DFT results

process MoO2(NH3)Cl(a) → MoO2(HCl)(NH2)(a) on a β-Mo2N(001) slab terminated by Mo/N | harmonic transition-state theory on rev-vdW-DF2 (remark: this method missed its lab check on barriers; only an estimate, as no saddle converged) | log10 of the forward rate constant in s⁻¹ at 200 °C -2.4 | log10 of the forward rate constant in s⁻¹ at 300 °C 0.4 | log10 of the forward rate constant in s⁻¹ at 400 °C 2.4
reaction MoHCp2* → MoCp2* + H* on Mo(321) | harmonic transition-state theory on RPBE//rev-vdW-DF2 | log10 of the forward rate constant in s⁻¹ at 200 °C 12.6 | log10 of the forward rate constant in s⁻¹ at 300 °C 12.6 | log10 of the forward rate constant in s⁻¹ at 400 °C 12.7 | log10 of the reverse rate constant in s⁻¹ at 300 °C, per site at unit coverages 10.2
loss of one H atom from adsorbed CH2CHCO to the Rh(111) surface, leaving CHCHCO* and H* | harmonic transition-state theory on optB88-vdW//rev-vdW-DF2 (remark: the same calculation in rev-vdW-DF2 missed its lab check on barriers) | log10 of the forward rate constant in s⁻¹ at 200 °C 7.5 | log10 of the forward rate constant in s⁻¹ at 300 °C 8.5 | log10 of the forward rate constant in s⁻¹ at 400 °C 9.2 | log10 of the reverse rate constant in s⁻¹ at 300 °C, per site at unit coverages 8.1
hydrogen transfer from adsorbed CH3C(C)CH to the N-terminated ε-TaN(10-11) surface to form adsorbed CH2C(C)CH | harmonic transition-state theory on optB88-vdW//rev-vdW-DF2 (remark: the same calculation in rev-vdW-DF2 missed its lab check on barriers) | log10 of the forward rate constant in s⁻¹ at 200 °C -0.5 | log10 of the forward rate constant in s⁻¹ at 300 °C 1.7 | log10 of the forward rate constant in s⁻¹ at 400 °C 3.2 | log10 of the reverse rate constant in s⁻¹ at 300 °C, per site at unit coverages 1.6
Al(CH3)* → Al* + CH3* on Ru(10-15) | harmonic transition-state theory on RPBE//rev-vdW-DF2 | log10 of the forward rate constant in s⁻¹ at 200 °C 8.1 | log10 of the forward rate constant in s⁻¹ at 300 °C 8.7 | log10 of the forward rate constant in s⁻¹ at 400 °C 9.2 | log10 of the reverse rate constant in s⁻¹ at 300 °C, per site at unit coverages 8.6
reaction cyclo[C(CH2CH3)(SiCl)CHCHCHCH]* → cyclo[C(CH2CH3)(Si)CHCHCHCH]* + Cl* on Ni/Si-terminated NiSi(010) (axes b < a < c) | harmonic transition-state theory on r2SCAN+rVV10//rev-vdW-DF2 (remark: the same calculation in rev-vdW-DF2 missed its lab check on barriers) | log10 of the forward rate constant in s⁻¹ at 200 °C 9.5 | log10 of the forward rate constant in s⁻¹ at 300 °C 10.1 | log10 of the forward rate constant in s⁻¹ at 400 °C 10.5 | log10 of the reverse rate constant in s⁻¹ at 300 °C, per site at unit coverages 8.7
decomposition of surface-bound SiCl3OCH3 to surface-bound CH3O and SiCl3 on silicon-terminated NbSi2(10-12) | harmonic transition-state theory on optB88-vdW//rev-vdW-DF2 (remark: the same calculation in rev-vdW-DF2 missed its lab check on barriers; DFT didn't follow the whole path) | log10 of the forward rate constant in s⁻¹ at 200 °C 6.2 | log10 of the forward rate constant in s⁻¹ at 300 °C 7.0 | log10 of the forward rate constant in s⁻¹ at 400 °C 7.6 | log10 of the reverse rate constant in s⁻¹ at 300 °C, per site at unit coverages 0.7 | log10 of the reactive sticking probability at 300 °C -4.8
reaction AlCpCl* → AlCl* + (Cp)* on Al-terminated RuAl(100) | harmonic transition-state theory on r2SCAN+rVV10//rev-vdW-DF2 (remark: the same calculation in rev-vdW-DF2 missed its lab check on barriers; no saddle, and the path may rise further) | log10 of the forward rate constant in s⁻¹ at 200 °C 5.4 | log10 of the forward rate constant in s⁻¹ at 300 °C 6.5 | log10 of the forward rate constant in s⁻¹ at 400 °C 7.3 | log10 of the reverse rate constant in s⁻¹ at 300 °C, per site at unit coverages 9.4
dissociation of adsorbed Pt(CH3) into adsorbed Pt(CH2) and an adsorbed H atom on Si-terminated PtSi(011) (axes b < a < c) | harmonic transition-state theory on rev-vdW-DF2 (remark: this method missed its lab check on barriers; the barrier may be too low, as DFT didn't follow the whole path) | log10 of the forward rate constant in s⁻¹ at 200 °C 4.3 | log10 of the forward rate constant in s⁻¹ at 300 °C 5.6 | log10 of the forward rate constant in s⁻¹ at 400 °C 6.6 | log10 of the reverse rate constant in s⁻¹ at 300 °C, per site at unit coverages 6.4
on-surface decomposition Co(CH3C(O)CHC(CH2)O)* → Co* + CH3C(O)CHC(CH2)O* over Co/Si-terminated CoSi(100) | harmonic transition-state theory on RPBE//rev-vdW-DF2 (remark: DFT didn't follow the whole path) | log10 of the forward rate constant in s⁻¹ at 200 °C 1.2 | log10 of the forward rate constant in s⁻¹ at 300 °C 3.4 | log10 of the forward rate constant in s⁻¹ at 400 °C 4.9 | log10 of the reverse rate constant in s⁻¹ at 300 °C, per site at unit coverages 6.9
reaction SiN(CH3)2* + H* → HN(CH3)2* + Si* on Mo/Si-terminated tetragonal MoSi2(110) | harmonic transition-state theory on RPBE//rev-vdW-DF2 | log10 of the forward rate constant in site⁻¹ s⁻¹ at 200 °C and unit coverages -0.8 | log10 of the forward rate constant in site⁻¹ s⁻¹ at 300 °C and unit coverages 1.7 | log10 of the forward rate constant in site⁻¹ s⁻¹ at 400 °C and unit coverages 3.4 | log10 of the reverse rate constant in s⁻¹ at 300 °C, per site at unit coverages -1.3
TiNI3* dissociation into TiI3* and N* on the N/Ti-terminated TiN(100) surface | harmonic transition-state theory on r2SCAN+rVV10//rev-vdW-DF2 (remark: the same calculation in rev-vdW-DF2 missed its lab check on barriers) | log10 of the forward rate constant in s⁻¹ at 200 °C -20.7 | log10 of the forward rate constant in s⁻¹ at 300 °C -14.7 | log10 of the forward rate constant in s⁻¹ at 400 °C -10.5 | log10 of the reverse rate constant in s⁻¹ at 300 °C, per site at unit coverages 7.7